Pt (space group Fm-3m) by PBE+D3 -> spin moment of Pt 0.00 μB